With DD-PBE0 on HSE06 geometries, we obtain for the Al–Si complex (Al$_\text{Y}$–Si$_\text{Y}$) in cubic yttria (Ia$\bar{3}$) (charge 0, spin 1/2, on the Y site with 6 O at a mean 2.28 Å and the Y site with 6 O at a mean 2.28 Å, about C1 symmetry, nucleus: Y with 6 O at 2.22 to 2.79 Å, 3.91 Å from the atom with the most spin) (remark: hardly checked against measurements for such a metal; this charge is never the stable one; the orbital term is left out, and may be large; the isotropic part lacks core polarization) an isotropic ⁸⁹Y hyperfine coupling a of -68.8 MHz and an axial ⁸⁹Y hyperfine coupling b (A∥ = a + 2b) of -5.21 MHz.